Q: What does DFT (PBEsol) give for a 2D sheet of BiScSeTe2?
A: The CBM depth below vacuum is 4.73 eV.